Q: What does r²SCAN-L give for the (11-20) facet of CaSrNF [R3m] (thickness t = 9.0 Å)?
A: The calculated band gap E_g is 0.74 eV.

Task: estimate the MACE-MPA-0+D3(BJ) (machine-learned potential) result for Ga2Al3NP4 [P1].
Answer: isotropic aggregate V_P 7.103 km s⁻¹, transverse acoustic velocity v_T in polycrystalline form 3.747 km s⁻¹ and Θ_D (elastic) 477.8 K

Task: estimate the HSE06 hybrid DFT result for the (11-20) surface of HgZnS2 [R3m] (5.9 Å film).
Answer: surface formation energy 0.30 J m⁻²

Task: estimate the DFT (PBEsol) result for neutral Vac_Sc (site 2 of 2) in Sc2S3 [C2/c] (supercell size: 30 atoms) (remark: doubtful: the moment doesn't fit the electron count, so bands are partly filled on this k-mesh).
Answer: net magnetic moment of the simulation cell (spin only) 2.438 Bohr magnetons and highest spin magnetic moment among all atomic sites 0.319 Bohr magnetons

Task: estimate the HSE06 hybrid DFT result for Ge_C (site 1 of 2) in Nb5Ta5C2N3 [P3m1] (x_Ge = 25%).
Answer: DOS within ~0.4 eV of E_F 0.359 states/eV per atom

Q: What does HISS give for Zr6N6TeS2 [P-31m]?
A: The volume per atom is 15.1 Å³ per atom.

Task: estimate the r²SCAN+SOC result for Cu_Ag in Al5Ga2Ag [C2/m] (1/4 substitution).
Answer: DOS within ~0.4 eV of E_F 0.318 states/eV per atom

Task: estimate the HSE06 hybrid DFT result for Cu2MoSe4 [I-42m].
Answer: calculated minimum vertical band gap 1.813 eV and hole effective mass (harmonic mean over directions) 0.656 m_e

Q: What does optB88-vdW give for a slab cut parallel to the (10-10) plane of NbTa2P3 (film thickness ca. 10 Å, Miller–Bravais indices {11-20} in the underlying hexagonal lattice)?
A: The workfunction is 4.44 eV.

Q: What does HSE06 hybrid DFT give for the (010) facet of TiCoScSi2 [C2/m] (thickness t = 7.7 Å)?
A: The workfunction is 4.34 eV.

Q: What does HSE06+BSE give for SnSi [P21]?
A: The median energy of optical transitions is 2.299 eV.

Task: estimate the MACE-MPA-0 (machine-learned potential) result for CoAgCu5 [R3m].
Answer: bulk modulus K 127 GPa

Task: estimate the EAM (force field) result for the (10-10) facet of Cu2Ni7 [P-62m] (thickness t = 17.6 Å).
Answer: surface formation energy 2.81 J m⁻²

Task: estimate the r2SCAN meta-GGA result for the (010) surface of HfSiC2 [Pmc21] (6.2 Å film).
Answer: EA 3.30 eV

Q: What does TASK give for the (110) facet of BeSiSb2 [I-42d] (thickness t = 12.3 Å)?
A: The EA is 4.48 eV.

Q: What does EV93 give for neutral Vac_Mg (site 3 of 3) in ZnMg3O4 [C2/m] (supercell size: 32 atoms) (remark: doubtful: the moment doesn't fit the electron count, so bands are partly filled on this k-mesh)?
A: The net magnetic moment of the simulation cell (spin only) is 0.730 Bohr magnetons and the highest spin magnetic moment among all atomic sites is 0.144 Bohr magnetons.